MoN in P63/mmc, -1% biaxial strain in the (11-20) plane by DFT-r2SCAN -> theoretical band-gap energy 0.00 eV; vs observed: unstrained MoN (phase not stated): band gap 0 eV (a metal, no gap)
Pb₄CdS₃Se₂ in I4/mmm, No. 139 by vdW-DF2 -> theoretical band-gap energy 0.33 eV
BaZrO₃ in I4/mcm, No. 140, [110], [001] shear strain component = +6.75% by DFT-HSE06 -> theoretical band-gap energy 4.44 eV; vs observed: unstrained BaZrO3 (cubic perovskite, Pm-3m): band gap 5.3 eV
HfSi₆CGe₆ in Cm, No. 8 by DFT-HSE06 (remark: doubtful) -> theoretical band-gap energy 0.29 eV
TiZrCN in R3m, No. 160 by DFT (LDA) -> theoretical band-gap energy 0.00 eV
CrTiN₂ in Cm, No. 8 by OFR2 -> theoretical band-gap energy 0.00 eV
2H-CuAlO₂ in P6₃/mmc, No. 194, under biaxial strain of +1% in the (101̄0) plane by DFT-PBEsol -> theoretical band-gap energy 1.77 eV
SiO₂ in P2₁/c, No. 14, under biaxial strain of -1.5% in the (100) plane by DFT-HSE06 -> theoretical band-gap energy 7.43 eV; vs observed: unstrained SiO2 (phase not stated): band gap 9.0 eV (indirect)
CuIn₆Sb₂ in P6̄2m, No. 189, P6̄2m-ordered, unlike-pair fraction 50% by DFT-r2SCAN -> theoretical band-gap energy 0.00 eV
SnH2Br2 in C2/c by r²SCANh -> theoretical band-gap energy 4.70 eV
Pt₂Mg₃ in P3̄m1, No. 164 by vdW-DF2 -> theoretical band-gap energy 0.00 eV
Mg₆TiO₈ in Fm3̄m, No. 225, +1% axial strain in the [001] direction by MS1 -> theoretical band-gap energy 4.34 eV
Cu₂HgGeSe₂Te₂ in Amm2, No. 38, +1.2% axial strain in the [100] direction by DFT-PBEsol -> theoretical band-gap energy 0.00 eV
Ca₃PClBr₂ in P4/mmm, No. 123, fixed Ca₃AsClBr₂ cell by HLE16 -> theoretical band-gap energy 2.27 eV
Sc₃PbO in Pm3̄m, No. 221 by DFT-HSE06 -> theoretical band-gap energy 0.00 eV
HfRh4In2Si in P4/mmm, -1% biaxial strain in the (001) plane by HSEsol -> theoretical band-gap energy 0.00 eV
Ga₂SiGeO₆ in P31m, No. 157 by TPSS -> theoretical band-gap energy 2.93 eV
K₂CaBr₄ in I4/mmm, No. 139 by DD-PBE0 -> theoretical band-gap energy 6.71 eV
A-type Gd₂O₃, under biaxial strain of -1.6% in the (112̄0) plane by DFT-PBEsol -> theoretical band-gap energy 3.03 eV; vs observed: unstrained Gd2O3 (cubic, Ia-3): band gap 5.4 eV
AgPbSeF in P4/nmm, No. 129 by TM -> theoretical band-gap energy 1.36 eV
α-HgS, under biaxial strain of +1.5% in the (112̄0) plane by r²SCANh -> theoretical band-gap energy 2.56 eV; vs observed: unstrained HgS (α (cinnabar, hexagonal), P3121): band gap 2.0 eV
VPt₃Se₄Te₄ in P3m1, No. 156, spin-polarized, FM by DFT (LDA) -> theoretical band-gap energy 0.00 eV
Ba₇ScBi₂O₂ in I4/mmm, No. 139, fixed Ba₇GaBi₂O₂ cell by DFT-PBEsol -> theoretical band-gap energy 0.00 eV
BiCrCl₆ in C2, No. 5 by DFT-HSE06 -> theoretical band-gap energy 3.19 eV
Sc₂ZrIn in P4/mmm, No. 123 by LAK -> theoretical band-gap energy 0.00 eV
GdSn₃ in P4/mmm, No. 123, -1.5% axial strain in the [110] direction by PBEsol+U -> theoretical band-gap energy 0.00 eV
ZrS in P6̄2m, No. 189 by DFT-HSE06 -> theoretical band-gap energy 0.00 eV; vs observed: ZrS (NaCl type, Fm-3m): band gap 0 eV (a metal, no gap)
ZrTaMo₄ in Cmmm, No. 65, [010], [001] shear strain component = +1.2% by MVS -> theoretical band-gap energy 0.00 eV
LaErCu₂Si₂ in P3̄m1, No. 164 by DFT-HSE06 -> theoretical band-gap energy 0.00 eV
Co₆AlGaSi₄ in P6/mmm, No. 191 by DFT-r2SCAN -> theoretical band-gap energy 0.00 eV
wurtzite-kesterite Ag₂ZnSiS₄, +0.5% axial strain in the [001] direction by B3PW91 -> theoretical band-gap energy 3.25 eV; vs observed: unstrained Ag2ZnSiS4 (monoclinic, Pc): band gap 3.28 eV (direct)
GaGeP in P3m1, No. 156 by DFT-HSE06 -> theoretical band-gap energy 1.51 eV